Simulation summary

Calculations on the elementary step Ti(CH₃)Cl₃(ads) + H(ads) → TiCl₃(ads) + CH₄(ads) on C54-TiSi₂(111) (Si termination) precovered with 17.6 H nm⁻² (1.36 nm² cell) with r2SCAN+rVV10//rev-vdW-DF2 (remark: the same calculation in rev-vdW-DF2 missed its lab check on clean surfaces' barriers; the surface itself rearranges; the layer rearranges into a higher form than its reference, and a lower one may exist; it may split as it lands; the layer has a lower arrangement that the search missed; the barrier may be far too high, as the path may not begin at the reactant's lowest pose; the search may have missed a lower arrangement of the layer; may include a further rebuilding of the surface) yield an activation barrier with respect to the separately adsorbed reactants of 1.41 eV.